Computed values

The neutral Sc self-interstitial in ScCuBa2O4 [P4/mmm] (32-site supercell) was studied in PBE, where its total magnetization of the cell equals 1 Bohr magnetons and its max. atomic spin moment ms equals 0.404 Bohr magnetons.

Ti substituting for Ga in InGaS3 [Cm] (25% Ti) was studied in optB88-vdW, where its total magnetization of the cell equals 0.950 Bohr magnetons and its max. atomic spin moment ms equals 0.670 Bohr magnetons.

Within PBE, Cl-site Se in vacancy-ordered double perovskite PtRb2Cl6 (16.7% Se substitution) is found to have a total magnetization of the cell of 1 Bohr magnetons and a max. atomic spin moment ms of 0.428 Bohr magnetons.

Within PBE, a neutral missing Sr atom in Sr3LiSbO6 [R-3c] (44-site supercell) is found to have a total magnetization of the cell of 2 Bohr magnetons and a max. atomic spin moment ms of 0.124 Bohr magnetons.

Si substituting for Ga in zinc-blende GaP [F-43m] (25% Si) was studied in PBEsol (remark: doubtful), where its total magnetization of the cell equals 0.139 Bohr magnetons and its max. atomic spin moment ms equals 0.013 Bohr magnetons.

A neutral missing N atom (site 1 of 6) in Al2GaInY2N6 [P1] (36-site supercell) was studied in r2SCAN, where its total magnetization of the cell equals 1 Bohr magnetons and its max. atomic spin moment ms equals 0.065 Bohr magnetons.

Within PBE, a neutral missing Rh atom in spinel Rh2MgO4 (28-site supercell) (remark: doubtful) is found to have a total magnetization of the cell of 0.904 Bohr magnetons.

Zr-site Nb in monoclinic ZrO2 (1-in-8 replacement) was studied in PBE, where its total magnetization of the cell equals 1 Bohr magnetons and its max. atomic spin moment ms equals 0.393 Bohr magnetons.

Sr substituting for K (site 1 of 4) in K6BiSbS8 [Cm] (16.7% Sr) was studied in PBE, where its total magnetization of the cell equals 1 Bohr magnetons and its max. atomic spin moment ms equals 0.149 Bohr magnetons.

Sc-site Pb in InZnScO4 [R3m] (1-in-4 replacement) was studied in PBEsol (remark: doubtful), where its total magnetization of the cell equals 0.120 Bohr magnetons and its max. atomic spin moment ms equals 0.020 Bohr magnetons.

Within optB86b-vdW, a neutral Ge-on-I antisite defect (site 2 of 2) in TlGeI3 [Cmcm] (30-site supercell) is found to have a total magnetization of the cell of 0.998 Bohr magnetons and a max. atomic spin moment ms of 0.191 Bohr magnetons.

Within PBE, the neutral O self-interstitial in Cr2ZnO4 [I4_1/amd] (28-site supercell) is found to have a total magnetization of the cell of 0.001 Bohr magnetons and a max. atomic spin moment ms of 2.750 Bohr magnetons.

Within optB88-vdW, a neutral Ti vacancy in cubic SrTiO3 [Pm-3m] (40-atom cell) (remark: doubtful: the moment doesn't fit the electron count, so bands are partly filled on this k-mesh) is found to have a total magnetization of the cell of 3.333 Bohr magnetons and a max. atomic spin moment ms of 0.417 Bohr magnetons.

Li-site Mg in cubic MoLiCsO4 (1-in-4 replacement) was studied in HSE06 (remark: doubtful), where its total magnetization of the cell equals 1 Bohr magnetons.

As substituting for Te (site 3 of 3) in a sheet of Al2TeSe (16.7% As) was studied in r2SCAN, where its total magnetization of the cell equals 1 Bohr magnetons and its max. atomic spin moment ms equals 0.251 Bohr magnetons.

A neutral missing Sn atom in Sn3Zn2O8 [P6_3mc] (26-site supercell) was studied in r2SCAN, where its total magnetization of the cell equals 4.001 Bohr magnetons and its max. atomic spin moment ms equals 0.669 Bohr magnetons.

A neutral missing As atom (next to 4 Al) in Al2GaAs3 [P3m1] (24-site supercell) was studied in PBEsol (remark: doubtful: the moment doesn't fit the electron count, so bands are partly filled on this k-mesh), where its total magnetization of the cell equals 0.777 Bohr magnetons and its max. atomic spin moment ms equals 0.041 Bohr magnetons.

A neutral missing Br atom in α-BeBr2 (30-site supercell) was studied in r2SCAN+D3(BJ), where its total magnetization of the cell equals 1 Bohr magnetons and its max. atomic spin moment ms equals 0.167 Bohr magnetons.

O-site P (next to 1 Hf and 2 Zr) in TiZr2HfO8 [Cmmm] (1-in-16 replacement) was studied in r2SCAN, where its total magnetization of the cell equals 1 Bohr magnetons and its max. atomic spin moment ms equals 0.342 Bohr magnetons.

P-site Se in Al3PAsSb [P3m1] (1-in-4 replacement) was studied in PBE (remark: doubtful), where its total magnetization of the cell equals 0.332 Bohr magnetons and its max. atomic spin moment ms equals 0.039 Bohr magnetons.

Sc-site Ti (site 1 of 2) in AlScN2 [P-3m1] (1-in-12 replacement) was studied in r2SCAN (remark: doubtful), where its total magnetization of the cell equals 0.279 Bohr magnetons and its max. atomic spin moment ms equals 0.069 Bohr magnetons.

O-site P (6-fold site) in Mg2H2O3 [P-3m1] (1-in-12 replacement) was studied in r2SCAN+D3(BJ), where its total magnetization of the cell equals 1 Bohr magnetons and its max. atomic spin moment ms equals 0.324 Bohr magnetons.

A neutral missing Sb atom in GaAlIn2As3Sb [Pm] (32-site supercell) was studied in RPBE (remark: doubtful: the moment doesn't fit the electron count, so bands are partly filled on this k-mesh), where its total magnetization of the cell equals 0.503 Bohr magnetons and its max. atomic spin moment ms equals 0.190 Bohr magnetons.

A neutral missing O atom (site 3 of 8) in VS2O8 [R3] (33-site supercell) was studied in PBE, where its total magnetization of the cell equals 3 Bohr magnetons and its max. atomic spin moment ms equals 0.772 Bohr magnetons.

N-site C (next to 2 Ge) in LiNaGe2Si2N6 [Cm] (5.56% C substitution) was studied in PBE+D3, where its total magnetization of the cell equals 1 Bohr magnetons and its max. atomic spin moment ms equals 0.724 Bohr magnetons.

Within PBEsol, Ag-site Zn in AgCu3I4 [P-43m] (1-in-4 replacement) is found to have a total magnetization of the cell of 0.926 Bohr magnetons and a max. atomic spin moment ms of 0.266 Bohr magnetons.

Within r2SCAN, the neutral P self-interstitial in Al2PAs [R3m] (biaxial ε∥ = +1.2% in (0001) ({111} in cubic indices), 28 atoms/cell) is found to have a total magnetization of the cell of 1 Bohr magnetons and a max. atomic spin moment ms of 0.141 Bohr magnetons.

Within PBE, Ge-site Cr in GeSiO4 [P2_1/c] (1-in-8 replacement) is found to have a total magnetization of the cell of 2 Bohr magnetons and a max. atomic spin moment ms of 1.648 Bohr magnetons.

Zn-site Li (site 4 of 8) in Zn8S7Se [P3m1] (12.5% Li substitution) was studied in r2SCAN (remark: doubtful: the moment doesn't fit the electron count, so bands are partly filled on this k-mesh), where its total magnetization of the cell equals 0.703 Bohr magnetons and its max. atomic spin moment ms equals 0.365 Bohr magnetons.

Within LDA, a neutral Cl vacancy in CsICl2 [R-3m] (32-atom cell) is found to have a total magnetization of the cell of 1 Bohr magnetons and a max. atomic spin moment ms of 0.295 Bohr magnetons.

Within r2SCAN, Co-site Fe in SnCoCu2S4 [I-42m] (1-in-4 replacement) is found to have a total magnetization of the cell of 1 Bohr magnetons and a max. atomic spin moment ms of 3.199 Bohr magnetons.

O-site N in rutile GeO2 (1-in-16 replacement) was studied in r2SCAN+rVV10, where its total magnetization of the cell equals 1 Bohr magnetons and its max. atomic spin moment ms equals 0.622 Bohr magnetons.